Simulation summary

According to r2SCAN+rVV10, half-Heusler YNiSb(100) with a tetragonal TiAlN2(001) [rock salt (100)] overlayer has a closest atomic contact across the interface of 1.90 Å and an interface dipole of -1.85 eV.
According to HSE06 with spin–orbit coupling, the In0.125Ga0.875Sb–Al0.375Ga0.625Sb heterointerface on GaSb(110) has a conduction band offset Ec(Al0.375Ga0.625Sb) − Ec(In0.125Ga0.875Sb) of 0.364 eV, a valence band offset Ev(In0.125Ga0.875Sb) − Ev(Al0.375Ga0.625Sb) of 0.214 eV, a calculated band gap of In0.125Ga0.875Sb of 0.470 eV and a calculated band gap of Al0.375Ga0.625Sb of 1.047 eV.